{"compound": "Mg4Pd2Zn", "space_group": "#123", "method": "r²SCAN", "unscreened Drude plasma energy [eV]": 6.96, "lowest principal unscreened plasma frequency [eV]": 6.65, "lowest bulk plasmon energy [eV]": 11.06, "−Re(ε)/Im(ε) at a wavelength of 633 nm": 1.8, "α_s (opaque sample) [%]": 19, "visible light transmittance of a 10 nm film [%]": 34}
{"compound": "Sc3Zr3PdTe2", "space_group": "P-62m", "method": "r²SCAN", "unscreened Drude plasma energy [eV]": 2.94, "lowest principal unscreened plasma frequency [eV]": 1.15, "lowest bulk plasmon energy [eV]": 15.81, "−Re(ε)/Im(ε) at a wavelength of 633 nm": 0.01, "α_s (opaque sample) [%]": 44, "visible light transmittance of a 10 nm film [%]": 22}
{"compound": "Ca4Ag3Sn", "space_group": "#25", "method": "r²SCAN", "unscreened Drude plasma energy [eV]": 3.58, "lowest principal unscreened plasma frequency [eV]": 2.57, "lowest bulk plasmon energy [eV]": 10.59, "−Re(ε)/Im(ε) at a wavelength of 633 nm": 0.61, "α_s (opaque sample) [%]": 37, "visible light transmittance of a 10 nm film [%]": 40}
{"compound": "BaPt2Zn9", "space_group": "#141", "method": "r²SCAN", "unscreened Drude plasma energy [eV]": 3.35, "lowest principal unscreened plasma frequency [eV]": 3.26, "lowest bulk plasmon energy [eV]": 11.85, "−Re(ε)/Im(ε) at a wavelength of 633 nm": 0.50, "α_s (opaque sample) [%]": 33, "visible light transmittance of a 10 nm film [%]": 25}